Crystal, Space group, System, expt., Theory, Remark, Result
cubic strontium zirconate, -, -, -, revPBE, doubtful, direction-averaged hole mass mh (harmonic mean) 1.317 mₑ
demicheleite-(Br) (BiSBr), Pnma, "+2.4% uniaxial strain along [001], other dimensions held", -, PBE+D3(BJ), doubtful, direction-averaged hole mass mh (harmonic mean) 1.087 mₑ
half-Heusler HfNiSi, -, +1.5% biaxial strain in the (001) plane, -, LDA, -, direction-averaged hole mass mh (harmonic mean) 0.621 mₑ
MgZr2O5, Cmcm, -, -, PBE+D2, doubtful, direction-averaged hole mass mh (harmonic mean) 1.177 mₑ
C5Si4Ti, R3m, -, -, GFN1-xTB (tight binding), -, direction-averaged hole mass mh (harmonic mean) 1.375 mₑ
zinc-blende AlP, F-43m, -1.6% biaxial strain in the (001) plane, -, r²SCAN, -, direction-averaged hole mass mh (harmonic mean) 0.377 mₑ; total energy per atom referenced to zero strain 4.728 meV per atom; mean in-plane stress σ∥ (positive = tensile) -2.347 GPa
In4P3As, Cm, -, -, PBEsol+D3, doubtful: the gap is so narrow that the bands may be inverted, direction-averaged hole mass mh (harmonic mean) 0.068 mₑ
GaAl3O6, Cm, -, -, PBEsol, -, direction-averaged hole mass mh (harmonic mean) 0.756 mₑ
MoTe4Br, P-1, at 1 GPa, -, PBE+D3(BJ), -, direction-averaged hole mass mh (harmonic mean) 0.507 mₑ
Al2LaO6Y, I-42m, "+2.4% biaxial strain in the (001) plane, other dimensions held", -, PBE, doubtful, direction-averaged hole mass mh (harmonic mean) 2.499 mₑ
As2Li3O6Sb, C2/m, -, -, PBE, -, direction-averaged hole mass mh (harmonic mean) 1.403 mₑ
O6Pb2SnTi, P4/mmm, -, -, PBEsol, -, direction-averaged hole mass mh (harmonic mean) 0.469 mₑ
Cd4S3Se, R3m, -, -, PBE+D3(BJ), -, direction-averaged hole mass mh (harmonic mean) 0.306 mₑ
Y6ScInN8, C2/m, -, -, PBEsol, -, direction-averaged hole mass mh (harmonic mean) 0.513 mₑ
diamond (carbon), -, at 4 GPa, "C (diamond, Fd-3m): hole mass 1.1 m_e (single crystal, effective mass from Hall data, natural p-type, Hall measurements)", r²SCAN, -, direction-averaged hole mass mh (harmonic mean) 0.319 mₑ
F12GaRb4Ta, P-3m1, -, -, r²SCAN, doubtful: the result may have an error that comes from the set-up or the analysis, direction-averaged hole mass mh (harmonic mean) 7.111 mₑ
quartz (silica), P3221, "+2% uniaxial strain along [11-20], other dimensions held", -, PBEsol, doubtful, direction-averaged hole mass mh (harmonic mean) 3.402 mₑ
B2HgO6Pb2, R-3m, -, -, r²SCAN, doubtful, direction-averaged hole mass mh (harmonic mean) 0.987 mₑ
HfS8Zr3, P-4m2, -, -, r²SCAN+D3(BJ), -, direction-averaged hole mass mh (harmonic mean) 0.419 mₑ
ScNbO4 (scandium niobate), P21, -, -, PBEsol, doubtful, direction-averaged hole mass mh (harmonic mean) 1.651 mₑ
SnSiC2, P63mc, "+1.5% uniaxial strain along [11-20], other dimensions held", -, LDA, -, direction-averaged hole mass mh (harmonic mean) 0.507 mₑ
Ge2Sc2Te5, P-3m1, +1% biaxial strain in the (0001) plane, -, LDA, -, direction-averaged hole mass mh (harmonic mean) 0.697 mₑ
C5PbSi4, R3m, -3.6% biaxial strain in the (0001) plane, -, GFN1-xTB (tight binding), -, direction-averaged hole mass mh (harmonic mean) 1.520 mₑ; total energy per atom referenced to zero strain 46.22 meV per atom; mean in-plane stress σ∥ (positive = tensile) -17.62 GPa
Hf2O6SbTl, Amm2, -, -, PBEsol, -, direction-averaged hole mass mh (harmonic mean) 0.699 mₑ